Relaxed structures from a DFT study of In on Hf's site near the interface of amorphous HfO2 on amorphous In3GaZn2O8

They can include metastable forms and reference structures, such as a clean host or a free molecule. Learned potentials proposed many of the starting structures, and made any amorphous part.

A periodic cell (Ga10Hf39In31O160Zn20, net moment 1 μB), relaxed in r2SCAN:
260
Lattice="11 0 0 0 11 0 0 0 26.6804" pbc="T T T"
In 1.723 9.274 0.28
O 4.318 5.741 0.353
O 5.097 10.986 0.519
Ga 0.845 4.069 0.739
O 3.477 8.27 0.74
In 9.632 1.833 0.945
O 10.513 5.392 0.902
Zn 5.055 1.859 1.082
O 0.404 7.8 1.129
O 7.003 5.311 1.403
Zn 6.901 7.4 1.427
O 8.85 7.325 1.532
O 7.414 9.64 1.486
In 9.604 9.388 1.787
O 0.698 10.218 1.925
In 1.876 0.959 2.015
O 0.595 2.623 1.952
O 1.936 5.055 1.984
In 4.86 9.514 1.987
In 3.646 6.507 2.138
Zn 7.219 0.422 2.255
In 8.878 5.255 2.326
O 3.574 2.154 2.429
Zn 5.917 4.122 2.421
Ga 0.719 6.45 2.399
O 9.232 0.407 2.477
O 6.423 2.277 2.498
O 9.135 3.196 2.764
O 5.382 7.61 2.767
O 3.127 10.408 2.956
Zn 3.02 3.799 3.291
O 2.095 7.338 3.303
O 4.603 5.014 3.466
O 5.789 10.721 3.548
O 10.489 5.926 3.659
In 1.525 9.248 3.717
Zn 4.247 0.865 3.846
O 10.244 9.079 3.885
Zn 7.734 2.433 3.963
In 10.987 3.38 3.987
O 7.878 5.619 4.233
O 0.687 1.264 4.271
In 9.936 0.12 4.514
In 5.767 6.573 4.666
In 9.229 7.368 4.681
O 1.851 3.946 4.79
O 7.274 8.094 4.884
O 8.002 0.694 4.95
In 6.635 9.947 5.328
O 3.488 1.35 5.496
O 9.784 3.656 5.644
O 7.039 3.097 5.678
O 3.83 6.914 5.676
O 1.839 9.298 5.772
Ga 8.078 4.649 5.854
In 1.528 1.159 6.237
In 2.599 5.266 6.217
O 4.737 9.713 6.337
O 6.308 5.51 6.37
O 10.646 0.04 6.525
Ga 3.349 8.469 6.533
O 9.89 7.937 6.561
Ga 4.249 0.417 6.907
Zn 5.487 3.593 6.874
In 7.621 1.435 6.961
Zn 0.307 9.174 6.987
O 7.454 10.36 7.213
O 5.558 1.577 7.421
O 8.809 5.316 7.448
O 3.812 4.239 7.505
O 1.002 5.535 7.471
In 10.566 3.981 7.671
O 2.721 0.306 7.903
O 0.841 2.26 7.927
Ga 9.134 7.053 7.946
O 9.067 2.329 8.094
Zn 6.353 6.064 8.179
O 2.836 8.095 8.274
In 10.302 0.58 8.57
O 6.323 4.084 8.81
O 7.526 7.558 8.755
O 0.487 9.762 8.869
Zn 1.456 6.725 8.971
In 7.017 9.68 9.101
O 10.404 7.021 9.29
Zn 5.407 1.319 9.429
Zn 2.12 1.944 9.359
In 2.628 9.806 9.521
In 4.298 4.466 9.559
O 4.962 10.386 9.596
O 7.275 1.204 9.719
O 9.044 10.03 9.741
In 8.004 3.358 9.764
O 10.035 4.244 9.805
O 5.26 6.434 9.824
O 3.974 2.448 9.892
O 2.633 5.649 10.239
Ga 10.502 8.797 10.263
O 10.422 1.201 10.528
O 2.3 0.461 10.745
O 1.322 8.013 10.719
Ga 9.792 5.909 10.788
In 6.998 7.064 11.006
In 3.742 7.206 11.095
O 1.642 2.97 11.196
O 7.995 5.261 11.176
O 6.637 9.096 11.175
In 8.521 0.563 11.263
O 9.159 7.663 11.34
In 10.595 3.035 11.594
O 3.532 9.163 11.595
Ga 5.14 10.134 11.567
O 8.485 2.695 11.784
Zn 0.754 0.387 11.86
In 3.548 1.928 11.937
O 4.042 4.081 12.1
In 2.016 4.799 12.118
O 10.796 9.694 12.091
O 5.423 0.898 12.235
O 10.852 5.241 12.195
O 5.374 6.773 12.536
In 1.328 8.342 12.798
Zn 8.056 4.222 12.919
In 9.12 8.795 13.111
O 8.062 10.7 13.059
O 10.806 1.518 13.165
O 2.574 6.597 13.207
Ga 4.973 5.114 13.264
O 2.598 1.005 13.578
O 5.197 9.859 13.67
O 6.394 4.119 13.802
O 10.696 7.501 13.897
O 1.219 3.939 13.969
Zn 5.857 8.052 13.982
O 7.708 7.691 14.066
Hf 6.35 0.43 14.217
Zn 3.372 10.371 14.331
Hf 10.959 5.585 14.405
O 9.175 4.616 14.45
Zn 9.76 0.75 14.687
Hf 1.171 2.042 14.702
O 2.223 8.781 14.686
O 4.313 5.309 15.009
O 5.2 1.951 15.092
O 8.063 0.473 15.41
Hf 3.125 6.994 15.352
O 0.464 10.971 15.393
Zn 8.284 6.713 15.566
O 10.421 2.469 15.678
O 4.884 7.984 15.67
Hf 5.816 3.911 15.771
O 1.476 5.917 15.858
O 2.453 2.403 16.235
O 5.831 10.767 16.161
O 9.987 5.959 16.304
O 3.101 10.74 16.282
O 7.472 2.827 16.409
O 6.966 5.45 16.407
Hf 9.243 3.883 16.494
Hf 1.354 9.753 16.664
Hf 4.329 1.222 16.837
O 7.635 7.966 17.031
Hf 5.806 8.953 17.19
Hf 7.789 0.947 17.335
O 4.654 3.431 17.349
O 2.506 7.841 17.294
O 10.801 8.312 17.362
O 0.122 4.129 17.644
Hf 0.648 6.445 17.68
O 9.483 10.711 17.665
Hf 2.012 3.334 17.924
O 9.251 2.109 18.25
O 5.929 1.282 18.298
O 8.597 4.651 18.317
Hf 9.04 8.832 18.316
Hf 7.045 6.047 18.361
O 5.303 7.399 18.421
O 4.483 9.91 18.518
O 7.223 10.046 18.507
O 1.294 10.675 18.472
O 3.362 1.897 18.674
O 2.189 5.204 18.724
O 0.899 2.132 19.121
Hf 10.489 0.583 19.234
Hf 5.233 3.005 19.422
O 5.96 4.837 19.371
Hf 3.587 8.157 19.351
Hf 10.052 3.699 19.487
O 10.669 5.902 19.526
O 8.333 7.218 19.47
O 1.478 7.731 19.728
O 10.016 9.47 19.992
Hf 5.906 10.707 20.029
Hf 2.51 0.667 20.076
O 6.86 2.442 20.44
Hf 1.524 5.791 20.648
O 4.532 1.047 20.716
O 9.833 1.961 20.708
O 3.62 6.599 20.657
O 2.733 9.704 20.729
O 8.784 4.564 20.911
O 5.11 9.05 20.907
O 0.64 0.181 21
O 0.532 3.987 21.024
O 4.289 3.674 21.131
Hf 9.296 6.456 21.133
Hf 0.714 9.086 21.198
O 7.356 10.723 21.359
O 2.312 1.903 21.705
O 0.112 7.002 21.89
Hf 7.454 3.423 21.985
O 7.979 7.69 22.046
Hf 0.339 2.133 22.101
Hf 4.392 5.463 22.188
O 6.412 5.188 22.367
O 2.267 5.639 22.534
Hf 3.937 9.113 22.587
Hf 4.147 2.13 22.655
Hf 8.204 9.592 22.657
O 1.987 8.559 22.819
O 10.22 9.4 22.791
O 4.208 0.009 23.105
O 6.174 2.349 23.245
O 8.857 2.567 23.223
O 8.829 5.525 23.175
O 4.886 7.341 23.246
O 4.035 4.043 23.618
O 0.636 0.631 23.727
Hf 7.106 6.691 23.729
O 0.568 3.194 23.8
Hf 1.358 6.868 23.831
O 7.186 8.748 24.21
O 8.63 10.938 24.267
O 3.245 1.81 24.56
In 9.805 4.166 24.556
Hf 7.545 1.734 24.69
Hf 10.516 10.241 24.693
O 3.774 9.172 24.847
O 6.136 0.23 24.933
O 10.949 5.948 24.928
O 5.746 5.787 25.03
O 2.825 6.298 25.034
Hf 4.146 0.098 25.261
Hf 1.213 1.865 25.273
O 8.376 6.452 25.343
O 0.604 8.505 25.253
O 8.049 3.494 25.544
Hf 3.868 4.315 25.595
Hf 4.478 7.375 25.649
Hf 7.282 9.911 26.073
O 10.881 0.524 26.215
O 10.668 3.065 26.228
O 9.286 9.154 26.21
O 2.209 3.484 26.308
Zn 6.763 4.658 26.286
Hf 10.064 7.129 26.345
O 5.286 3.146 26.37
O 2.427 0.3 26.535
O 6.071 8.275 26.537
O 7.943 0.938 26.656

A periodic cell (Ga10Hf39In31O160Zn20, charge +1), relaxed in r2SCAN:
260
Lattice="11 0 0 0 11 0 0 0 26.6804" pbc="T T T"
O 7.919 0.928 0.01
O 5.218 3.342 0.04
In 1.694 9.29 0.278
O 4.328 5.841 0.351
O 5.083 10.979 0.52
Ga 0.816 4.103 0.73
O 3.444 8.306 0.742
In 9.625 1.858 0.946
O 10.462 5.411 0.921
Zn 4.927 1.79 1.108
O 0.354 7.823 1.149
O 7.011 5.417 1.401
Zn 6.916 7.476 1.464
O 7.411 9.633 1.492
O 8.841 7.376 1.697
In 9.63 9.406 1.796
O 0.554 2.657 1.947
O 0.687 10.237 1.935
Zn 5.723 4.111 1.971
O 1.913 5.083 1.97
In 4.795 9.518 1.987
Zn 7.176 0.468 2.106
In 1.823 0.983 2.053
In 3.617 6.549 2.136
In 8.84 5.246 2.37
Ga 0.688 6.464 2.403
O 9.189 0.412 2.461
O 3.514 2.156 2.469
O 6.387 2.271 2.457
O 9.093 3.193 2.799
O 5.364 7.641 2.774
O 3.102 10.427 2.987
Zn 3.026 3.842 3.292
O 4.633 5.001 3.346
O 2.064 7.35 3.315
O 5.786 10.743 3.492
O 10.486 5.902 3.678
In 1.501 9.26 3.733
Zn 4.24 0.872 3.853
Zn 7.605 2.445 3.94
O 10.241 9.12 3.914
In 10.974 3.419 3.985
O 0.667 1.285 4.26
O 7.887 5.623 4.284
In 9.899 0.166 4.506
In 5.775 6.512 4.611
In 9.214 7.394 4.652
O 1.851 3.964 4.789
O 7.96 0.71 4.949
O 7.246 8.076 4.894
In 6.621 9.945 5.282
O 3.486 1.373 5.501
O 3.84 6.902 5.65
O 7.056 3.095 5.717
O 9.808 3.662 5.675
O 1.841 9.312 5.781
Ga 8.116 4.634 5.869
In 1.522 1.151 6.223
In 2.61 5.271 6.213
O 4.725 9.73 6.298
O 6.272 5.471 6.376
O 10.632 0.05 6.516
O 9.895 7.915 6.546
Ga 3.357 8.463 6.507
Ga 4.248 0.423 6.899
Zn 5.506 3.594 6.87
In 7.634 1.409 6.978
Zn 0.29 9.176 6.967
O 7.418 10.344 7.196
O 5.555 1.597 7.415
O 3.836 4.233 7.501
O 8.793 5.304 7.478
O 1.033 5.52 7.498
In 10.581 3.974 7.691
O 2.726 0.308 7.903
O 0.853 2.253 7.927
Ga 9.141 7.048 7.939
O 9.079 2.32 8.102
Zn 6.364 6.062 8.181
O 2.856 8.081 8.252
In 10.328 0.58 8.573
O 6.327 4.078 8.809
O 7.532 7.55 8.751
O 0.497 9.754 8.853
Zn 1.474 6.729 8.983
In 7.022 9.668 9.092
Zn 2.14 1.92 9.346
O 10.414 7.015 9.282
Zn 5.413 1.305 9.428
In 2.643 9.785 9.504
In 4.314 4.458 9.573
O 4.968 10.374 9.591
O 7.281 1.191 9.698
O 9.053 10.029 9.728
In 8.012 3.359 9.757
O 10.049 4.237 9.807
O 5.277 6.423 9.834
O 3.983 2.438 9.886
O 2.646 5.639 10.24
Ga 10.511 8.798 10.25
O 10.443 1.188 10.541
O 2.311 0.442 10.728
O 1.335 8.005 10.694
Ga 9.808 5.907 10.786
In 7.014 7.062 11.015
In 3.765 7.184 11.119
O 1.653 2.942 11.204
O 8.013 5.257 11.178
O 6.652 9.097 11.171
In 8.523 0.555 11.252
O 9.175 7.665 11.331
In 10.601 3.034 11.598
O 3.541 9.149 11.591
Ga 5.147 10.121 11.57
O 8.49 2.684 11.766
Zn 0.787 0.394 11.87
In 3.569 1.918 11.931
O 4.064 4.072 12.09
In 2.033 4.777 12.12
O 10.831 9.691 12.079
O 5.435 0.887 12.229
O 10.874 5.232 12.184
O 5.401 6.761 12.547
In 1.351 8.331 12.785
Zn 8.051 4.204 12.912
In 9.147 8.789 13.109
O 8.099 10.701 13.062
O 10.799 1.499 13.164
O 2.595 6.583 13.182
Ga 4.99 5.099 13.27
O 2.582 0.964 13.539
O 5.214 9.853 13.674
O 6.4 4.09 13.81
O 10.716 7.49 13.876
O 1.222 3.904 13.966
Zn 5.879 8.045 13.995
O 7.731 7.686 14.062
Hf 6.357 0.427 14.232
Zn 3.385 10.352 14.336
O 9.213 4.558 14.418
Hf 10.978 5.575 14.393
Zn 9.759 0.69 14.665
Hf 1.194 2 14.701
O 2.242 8.763 14.671
O 4.315 5.296 15.004
O 5.192 1.93 15.097
O 8.068 0.44 15.414
Hf 3.139 6.991 15.355
O 0.476 10.943 15.382
Zn 8.29 6.721 15.576
O 10.41 2.405 15.651
O 4.9 7.976 15.675
Hf 5.809 3.901 15.786
O 1.486 5.915 15.838
O 2.454 2.368 16.228
O 5.847 10.763 16.18
O 9.989 5.946 16.268
O 3.11 10.724 16.277
O 7.471 2.809 16.394
O 6.958 5.45 16.386
Hf 9.246 3.859 16.451
Hf 1.365 9.732 16.681
Hf 4.341 1.198 16.861
O 7.644 7.949 17.049
Hf 5.812 8.941 17.207
Hf 7.793 0.925 17.339
O 2.507 7.836 17.284
O 4.632 3.41 17.352
O 10.803 8.295 17.375
O 0.153 4.105 17.58
Hf 0.657 6.426 17.674
O 9.483 10.699 17.673
Hf 2.047 3.325 17.917
O 9.263 2.108 18.216
O 8.633 4.663 18.235
O 5.952 1.28 18.329
Hf 7.072 6.05 18.35
Hf 9.047 8.816 18.344
O 5.312 7.389 18.434
O 4.49 9.907 18.52
O 7.227 10.029 18.52
O 1.303 10.667 18.473
O 3.373 1.87 18.68
O 2.193 5.195 18.719
O 0.918 2.138 19.115
Hf 10.504 0.572 19.235
O 5.989 4.811 19.323
Hf 10.084 3.683 19.449
Hf 3.599 8.148 19.376
Hf 5.236 2.995 19.464
O 10.687 5.868 19.506
O 8.354 7.193 19.493
O 1.486 7.72 19.732
O 10.016 9.493 20.001
Hf 5.907 10.696 20.043
Hf 2.518 0.671 20.103
O 6.839 2.485 20.519
O 4.542 1.05 20.734
O 9.85 1.945 20.682
O 8.74 4.5 20.741
Hf 1.53 5.779 20.655
O 3.62 6.585 20.669
O 2.73 9.701 20.732
O 5.097 9.04 20.911
O 0.651 0.179 21.007
O 0.515 3.984 21.036
O 4.273 3.7 21.149
Hf 9.289 6.355 21.172
Hf 0.707 9.075 21.197
O 7.353 10.698 21.374
O 2.318 1.908 21.728
O 0.104 6.983 21.882
Hf 7.513 3.515 22.029
Hf 0.334 2.128 22.106
O 8.02 7.653 22.076
Hf 4.379 5.492 22.243
O 6.386 5.224 22.366
O 2.249 5.637 22.554
Hf 3.91 9.133 22.591
Hf 4.162 2.159 22.675
Hf 8.218 9.56 22.656
O 1.966 8.562 22.819
O 10.23 9.408 22.799
O 4.199 0.031 23.118
O 8.789 5.407 23.087
O 8.895 2.529 23.218
O 6.196 2.379 23.274
O 4.817 7.376 23.273
O 0.654 0.637 23.744
O 4.05 4.051 23.663
O 0.576 3.201 23.801
Hf 7.214 6.633 23.765
Hf 1.347 6.878 23.841
O 7.221 8.707 24.229
O 8.621 10.906 24.286
In 9.8 4.185 24.518
O 3.276 1.84 24.604
Hf 7.563 1.722 24.659
Hf 10.529 10.251 24.699
O 3.725 9.194 24.848
O 6.133 0.233 24.939
O 10.905 5.984 24.916
O 5.726 5.8 24.999
O 2.81 6.302 25.062
Hf 4.132 0.102 25.262
Hf 1.215 1.894 25.282
O 0.6 8.525 25.255
O 8.007 3.487 25.517
O 8.294 6.444 25.534
Hf 3.869 4.377 25.64
Hf 4.481 7.41 25.609
Hf 7.289 9.893 26.037
O 10.864 0.557 26.221
O 10.643 3.1 26.217
Zn 6.974 4.902 26.228
O 9.286 9.158 26.239
O 2.189 3.533 26.303
Hf 10.005 7.116 26.352
O 2.415 0.323 26.55
O 6.043 8.318 26.562

A periodic cell (Ga10Hf39In31O160Zn20, charge -1), relaxed in r2SCAN:
260
Lattice="11 0 0 0 11 0 0 0 26.6804" pbc="T T T"
O 4.334 5.775 0.345
In 1.702 9.268 0.274
O 5.076 0.017 0.521
Ga 0.835 4.079 0.736
O 3.454 8.28 0.737
In 9.634 1.835 0.935
O 10.501 5.4 0.923
Zn 5.041 1.873 1.082
O 0.364 7.817 1.147
O 6.998 5.317 1.417
Zn 6.899 7.397 1.411
O 7.412 9.656 1.479
O 8.836 7.345 1.656
In 9.607 9.392 1.796
O 0.59 2.629 1.947
O 0.695 10.237 1.923
In 1.884 0.967 1.979
O 1.931 5.067 1.976
In 4.865 9.511 1.956
In 3.637 6.528 2.122
Zn 7.212 0.44 2.224
In 8.866 5.253 2.344
O 3.564 2.168 2.432
Zn 5.88 4.12 2.372
Ga 0.704 6.458 2.395
O 9.226 0.416 2.475
O 6.407 2.28 2.508
O 9.129 3.195 2.774
O 5.376 7.616 2.769
O 3.129 10.416 2.942
Zn 3.007 3.817 3.281
O 2.084 7.342 3.304
O 4.593 5.021 3.452
O 5.788 10.722 3.534
O 10.502 5.903 3.676
In 1.529 9.26 3.703
Zn 4.245 0.866 3.831
O 10.255 9.098 3.901
Zn 7.718 2.435 3.961
In 10.983 3.399 3.985
O 0.676 1.288 4.28
O 7.88 5.619 4.25
In 9.934 0.139 4.505
In 9.226 7.377 4.647
In 5.767 6.566 4.652
O 1.852 3.947 4.793
O 7.271 8.09 4.896
O 7.997 0.696 4.951
In 6.631 9.947 5.308
O 3.489 1.347 5.488
O 7.039 3.095 5.686
O 9.785 3.66 5.653
O 3.829 6.911 5.672
O 1.84 9.307 5.763
Ga 8.078 4.648 5.862
In 1.528 1.16 6.228
In 2.6 5.267 6.213
O 4.736 9.71 6.33
O 6.298 5.507 6.369
O 10.642 0.038 6.521
O 9.891 7.919 6.545
Ga 3.346 8.469 6.519
Ga 4.248 0.413 6.896
Zn 5.484 3.591 6.869
In 7.619 1.428 6.959
Zn 0.298 9.169 6.964
O 7.445 10.353 7.205
O 5.555 1.572 7.418
O 3.809 4.234 7.504
O 8.797 5.304 7.467
O 1.005 5.529 7.473
In 10.568 3.977 7.669
O 2.723 0.304 7.898
O 0.842 2.256 7.925
Ga 9.133 7.048 7.935
O 9.066 2.321 8.092
Zn 6.352 6.061 8.175
O 2.84 8.089 8.26
In 10.306 0.573 8.563
O 6.322 4.077 8.809
O 7.527 7.554 8.751
O 0.488 9.752 8.854
Zn 1.463 6.723 8.966
In 7.015 9.674 9.093
O 10.403 7.016 9.283
Zn 5.405 1.306 9.423
Zn 2.125 1.933 9.351
In 2.63 9.793 9.511
In 4.3 4.458 9.556
O 4.96 10.374 9.596
O 7.274 1.19 9.712
O 9.045 10.021 9.732
In 8.007 3.35 9.755
O 10.04 4.233 9.802
O 5.263 6.428 9.826
O 3.976 2.439 9.888
O 2.637 5.642 10.233
Ga 10.504 8.79 10.251
O 10.424 1.194 10.52
O 2.305 0.448 10.735
O 1.331 8.011 10.702
Ga 9.795 5.9 10.778
In 7.003 7.058 11.002
In 3.748 7.191 11.107
O 1.645 2.956 11.19
O 7.998 5.252 11.169
O 6.639 9.089 11.169
In 8.524 0.553 11.255
O 9.16 7.654 11.334
In 10.597 3.025 11.597
O 3.537 9.152 11.598
Ga 5.143 10.124 11.569
O 8.485 2.684 11.771
Zn 0.76 0.38 11.85
In 3.553 1.916 11.932
O 4.05 4.073 12.09
In 2.022 4.785 12.11
O 10.802 9.685 12.073
O 5.426 0.888 12.231
O 10.862 5.235 12.179
O 5.389 6.763 12.54
In 1.344 8.344 12.783
Zn 8.047 4.208 12.908
In 9.13 8.788 13.105
O 8.07 10.69 13.051
O 10.811 1.5 13.155
O 2.583 6.587 13.181
Ga 4.976 5.103 13.265
O 2.601 0.987 13.564
O 5.208 9.851 13.674
O 6.392 4.099 13.8
O 10.711 7.501 13.874
O 1.222 3.922 13.96
Zn 5.868 8.042 13.991
O 7.721 7.686 14.068
Hf 6.355 0.424 14.226
Zn 3.38 10.365 14.338
O 9.201 4.581 14.414
Hf 10.972 5.587 14.387
Zn 9.775 0.709 14.684
Hf 1.179 2.024 14.697
O 2.243 8.767 14.667
O 4.306 5.298 14.999
O 5.194 1.931 15.094
O 8.071 0.451 15.401
Hf 3.133 6.994 15.353
O 0.477 10.931 15.376
Zn 8.282 6.711 15.577
O 10.431 2.417 15.666
O 4.895 7.977 15.675
Hf 5.811 3.902 15.779
O 1.483 5.915 15.837
O 2.457 2.378 16.227
O 5.848 10.763 16.177
O 9.995 5.953 16.257
O 3.109 10.724 16.284
O 7.476 2.814 16.377
Hf 9.257 3.858 16.441
O 6.93 5.465 16.384
Hf 1.362 9.733 16.677
Hf 4.337 1.206 16.857
O 7.642 7.95 17.047
Hf 5.811 8.939 17.209
Hf 7.79 0.929 17.33
O 4.643 3.412 17.345
O 2.502 7.836 17.279
O 10.797 8.293 17.376
O 0.145 4.118 17.591
Hf 0.646 6.42 17.675
O 9.475 10.693 17.661
Hf 2.032 3.325 17.916
O 9.246 2.099 18.225
O 8.623 4.66 18.213
O 5.948 1.284 18.319
Hf 9.04 8.813 18.344
Hf 7.079 6.029 18.357
O 5.304 7.398 18.432
O 4.488 9.913 18.52
O 7.222 10.031 18.522
O 1.292 10.67 18.467
O 3.367 1.878 18.675
O 2.189 5.195 18.718
O 0.907 2.136 19.109
Hf 10.49 0.576 19.226
O 5.964 4.829 19.334
Hf 10.053 3.691 19.443
Hf 3.597 8.153 19.378
Hf 5.241 3.008 19.459
O 10.677 5.876 19.508
O 8.344 7.198 19.498
O 1.482 7.724 19.732
O 10.011 9.497 19.994
Hf 5.9 10.704 20.043
Hf 2.504 0.676 20.094
O 6.83 2.47 20.514
O 4.524 1.045 20.727
O 9.835 1.947 20.677
O 8.714 4.51 20.732
Hf 1.518 5.781 20.653
O 3.616 6.587 20.662
O 2.717 9.708 20.73
O 5.083 9.043 20.908
O 0.635 0.181 21
O 0.494 3.989 21.032
O 4.262 3.697 21.136
Hf 9.279 6.355 21.182
Hf 0.697 9.077 21.194
O 7.335 10.678 21.383
O 2.3 1.911 21.716
O 0.098 6.989 21.878
Hf 7.505 3.497 22.024
Hf 0.312 2.13 22.101
O 8.006 7.64 22.088
Hf 4.383 5.494 22.23
O 6.384 5.209 22.383
O 2.244 5.65 22.547
Hf 3.901 9.135 22.595
Hf 4.153 2.154 22.659
Hf 8.198 9.547 22.675
O 1.955 8.573 22.819
O 10.215 9.397 22.793
O 4.204 0.029 23.11
O 8.804 5.407 23.086
O 8.89 2.519 23.207
O 6.178 2.371 23.259
O 4.788 7.372 23.274
O 4.019 4.052 23.633
O 0.629 0.637 23.726
O 0.568 3.204 23.796
Hf 7.235 6.608 23.805
Hf 1.339 6.883 23.843
O 7.226 8.685 24.252
O 8.618 10.903 24.277
In 9.796 4.189 24.527
O 3.243 1.825 24.567
Hf 7.549 1.723 24.665
Hf 10.518 10.245 24.695
O 6.137 0.211 24.929
O 10.903 5.984 24.916
O 3.736 9.201 24.854
O 5.723 5.793 24.999
O 2.791 6.313 25.066
O 0.603 8.528 25.248
Hf 4.141 0.114 25.264
Hf 1.206 1.886 25.263
O 8.023 3.499 25.488
Hf 3.874 4.334 25.612
O 8.297 6.425 25.554
Hf 4.475 7.392 25.603
Hf 7.288 9.904 26.071
O 10.867 0.548 26.208
O 10.654 3.092 26.22
O 9.289 9.157 26.235
O 2.206 3.495 26.313
Zn 6.82 4.73 26.272
O 5.286 3.193 26.417
Hf 9.992 7.109 26.361
O 2.41 0.311 26.532
O 6.016 8.318 26.571
O 7.936 0.951 26.652
